Computed values

r²SCAN-D4//ωB97X-D3(BJ) run on gas-phase dissociative electron attachment e⁻ + TiPh(OMe)3 → TiPh(OMe)2⁻ + OCH3 (remark: not checked against measurements) finished: thermochemical threshold at 0 K = 3.78 eV
HSE06 ΔSCF on r²SCAN+rVV10 geometries run on clean Si₀.₅Ge₀.₅(100)-p(2×2) with buckled dimers, Cl atom (bonded to Si, and to Si of the surface) of intact adsorbed SiMe3Cl, areal coverage of 0.82 per square nanometer (remark: its lab check passed, but had no case like this; one random arrangement of the alloy; at best metastable, as a reacted form is lower) finished: Cl 2p3/2 binding energy (referenced to the vacuum level of the adsorbate-free surface, calibrated to one measured line) = 205.18 eV
r²SCAN with semicore states run on non-crystalline In–Ga–Zn oxide with [In]:[Ga]:[Zn] = 10:1:1, O atom (bonded to 3 In at 2.07 to 2.12 Å) (the lower in coupling of 2 such), pristine, quenched model 6 (remark: such values missed their lab check; a learned potential made the glass; the sign means little, as η is near 1) finished: ¹⁷O C_Q = -4.91 MHz
RPBE//r²SCAN+rVV10 run on amorphous SiO₂ surface with 4.1 OH nm⁻², etch step (*O)2SiF2 + HF(g) + NH3(g) → (*O)SiF3 + *OH + NH3(g) (HF breaking the Si-O back bond, with NH3 as the proton's relay; once the site has reacted with 1 HF), starting geometry around one Si atom: Si-F bonds of 1.57 and 1.57 Å, Si-O bonds of 1.61 and 1.61 Å, in a cell of 1.45 nm² (remark: r2SCAN+rVV10 missed its lab check on barriers; a better way to the gas may need less; one patch of a glass that a learned potential made; one site of one small amorphous model; the surface is metastable, as it has a lower form) finished: overall barrier including desorption (largest rise from any state to a later one) = 0.92 eV
r²SCAN+rVV10 run on amorphous Si₄O₅N₂ network, reaction Si-O + H2 → Si-H + H-O of one molecule with one Si-O bond, single site chosen for a low-energy TS and product: bond length 1.65 Å, Si under attack bound to 2 O and 2 N, departing O bound to 2 Si with a bond angle of 91° (remark: this method missed its lab check on reaction energies; a learned potential made the glass) finished: net reaction energy E_rxn (reference: molecule in vacuum and empty glass matrix, negative values favorable) = -0.19 eV
DFT-r2SCAN run on monoclinic HfO2 (space group P21/c), Ba on Hf's site next to Ta on Hf's site, charge -1, atom: Ta with 7 O at 1.90 to 2.27 Å, part of the defect finished: QTAIM atomic charge of Ta in the ground state = 2.90 e
transition-state theory on HSE06-D3(BJ)//r²SCAN+rVV10 run on amorphous Si₃N₄ slab bearing 4.3 NH₂ and 4.3 NH per square nanometer of surface, etch step (*N)2(*NH)Si(NH2) + HF(g) → (*N)(*NH)SiF(NH2) + *NH (HF breaking the Si-N back bond (to *N), with a neighbouring group of the surface as the proton's relay), four-coordinate Si site, Si-N = 1.71/1.71/1.81/1.85 Å in the initial state, 1.85 Å bond dissociates, 1.16 nm² periodic cell (remark: r2SCAN+rVV10 missed its lab check on barriers; a higher saddle may lie on the way; its edge-sharing tetrahedra may be unusually reactive; one patch of a glass that a learned potential made; one site of one small amorphous model; the saddle covers only a later part of the step; the surface is metastable, as it has a lower form) finished: common logarithm of the rate in s⁻¹ per empty site for crossing the barrier from the gas at 1 Torr and 250 °C = -0.7, common logarithm of the rate in s⁻¹ per empty site for crossing the barrier from the gas at 1 Torr and 600 °C = 0.2, log10 of the barrier-crossing rate constant in s⁻¹, from an intermediate, at 25 °C = -2.3, log10 of the barrier-crossing rate constant in s⁻¹, from an intermediate, at 250 °C = 4.2, log10 of the barrier-crossing rate constant in s⁻¹, from an intermediate, at 600 °C = 7.8
r²SCAN on HSE06 geometries run on 2H-AlN, Zr_Al-Ti_Al associate, charge 0, spin 1, about Cs symmetry, nucleus: Zr with 5 N at 2.03 to 2.70 Å, part of the defect, 2.81 Å from the atom with the most spin (remark: hardly checked against measurements for such a metal; the ground state is unsure; the orbital term is left out, and may be large; the isotropic part lacks core polarization; in a test radical the isotropic part was over 25% off the all-electron value) finished: axial hyperfine parameter b of ⁹¹Zr (defined by A∥ = a + 2b) = -4.97 MHz
r²SCAN+rVV10 on rev-vdW-DF2 geometries run on bare Rh(111) substrate, ordered monolayer of the thiol C7H8S (R-SH → RS* + ½ H2, R = benzyl) (remark: not checked against measurements; a small difference, which magnifies errors) finished: reaction energy ΔEr per molecule inserted into the monolayer (from 3.22 to 4.02 molecules/nm², negative if downhill) = -2.3 eV, reaction energy ΔEr per molecule inserted into the monolayer (from 4.02 to 4.60 molecules/nm², negative if downhill) = -1.1 eV
r²SCAN+rVV10 run on germanium (100)-(2×1) whose dimers each hold one OH and one hydrogen, all OH on the same side of the row, after 0.8 OH per nm² are replaced by chlorine, periodic surface cell, 1.28 nm² in area finished: broken backbonds per supercell = 0
rev-vdW-DF2 run on OH/Si(111) at 1 ML coverage (one OH atop each surface Si), band of the O-H stretch of OH bonded to Si (3 modes per cell) at the reacting site after the step O-H* + HfCl4 → O-HfCl3* + HCl, computational cell 1.2 nm² in area (remark: an idealized termination; the product may have lower forms) finished: intensity-weighted band centre (harmonic) = 3638 cm-1
DFT-r2SCAN run on non-crystalline In–Ga–Zn oxide with [In]:[Ga]:[Zn] = 1:1:2, Zn atom (bonded to 3 O and 1 H; to 4 O without the defect; 1.87 Å from the defect) at an O vacancy holding one H (charge +1; as H on metal; the missing O was bonded to 2 Ga and 1 Zn; nearest metals Ga at 1.7 Å, Zn at 2.1 Å, Ga at 2.4 Å, Zn at 3.5 Å and Zn at 3.6 Å) (remark: such values missed their lab check; a learned potential made the glass) finished: ⁶⁷Zn NQCC (C_Q) = 22.1 MHz, quadrupolar asymmetry parameter ηQ = 0.29
r²SCAN-D4//rev-vdW-DF2 run on solid Zn2(C6H12NS2)4 (C6H12NS2 has SMILES CCN(C(=S)[S-])C(C)C), molecular crystal, space group P21/c, 2 formula units per primitive cell (remark: the same calculation in rev-vdW-DF2 missed its lab check on differences between like compounds; melting and decomposition are ignored; this method overstates metal-organics' vapor pressures, on average over tenfold) finished: log10 of the vapor pressure in Pa at 200 °C = 2.5, log10 of the vapor pressure in Pa at 250 °C = 4.0, log10 of the vapor pressure in Pa at 300 °C = 5.3
RPBE//rev-vdW-DF2 run on the reaction CH3CH2I* → C2H5* + I* on Mo(110) precovered with 1.7 C6H6 per nm², 1.75 nm² cell (remark: not checked against measurements) finished: energy change of the surface reaction, each species adsorbed on its own = -1.62 eV
r²SCAN+rVV10 run on W(110), with half a layer of O in threefold hollows (2×1), C atom (in C3H9Si; bonded to 3 H and Si; one of 3 alike) of the adsorbed product of the step SiMe3(NMe2) → SiMe3* + NMe2*, coverage 0.88 per nm² (remark: the product may have lower forms) finished: C–H bond length = 1.09 angstrom, C–Si bond length = 1.86 angstrom, height above the topmost non-hydrogen atom of the adsorbate-free surface = 2.7 angstrom
LAK on r²SCAN geometries run on non-crystalline In–Ga–Zn oxide with [In]:[Ga]:[Zn] = 5:1:6, O atom (neighbours Zn at 2.03 Å (which has 4 O), In at 2.10 Å (5 O), In at 2.11 Å (6 O), In at 2.17 Å (6 O); 3.94 Å from the defect) at an O vacancy with one H 2.7 Å away (charge -1; as H on metal; the missing O was bonded to 1 In and 3 Zn; the metals nearest to the vacant site are Zn at 1.6 Å, Zn at 1.8 Å, In at 2.0 Å, Zn at 2.2 Å and Zn at 3.1 Å) (remark: such values missed their lab check; a learned potential made the glass; it may ionize in a larger cell; metals trap two of the electrons, and in HSE06 such forms are almost never as stable as charge +1) finished: ¹⁷O C_Q = 3.56 MHz, quadrupolar asymmetry parameter ηQ = 0.52